B1 Co1 (I4_1/amd, no. 141); DFT (r2SCAN); near-Fermi-level density of states (DOS, window half-width ≈ 0.2 eV) 0.628 states/eV per atom; energy relative to the Cmcm phase 22.29 meV atom⁻¹
As1 Cs1 Li2 (Pmmn, no. 59); DFT (PBEsol) (remark: doubtful); direction-averaged hole mass mh (harmonic mean) 0.413 m₀